DFT results

GGA-PBEsol predicts that a substitutional Sn impurity at the Si site (Sn_Si) (site 1 of 6) in orthorhombic GeSi6C (space group Pmm2) (1 in 48) has a mean density of states in a window of roughly ±0.4 eV centred on EF of 0.106 states/eV per atom.
r2SCAN+rVV10 gives a substitutional Mn impurity at the Hf site (Mn_Hf) in monoclinic Hf2Ni3Cu4 intermetallic (space group C2/m) (1 in 8) a mean density of states in a window of roughly ±0.4 eV centred on EF of 0.516 states/eV per atom, a spin polarisation of the electronic states near the Fermi level of 0.40 %, a net spin magnetic moment per cell of 4.285 μB and a largest local magnetic moment (spin contribution) of 4.165 μB.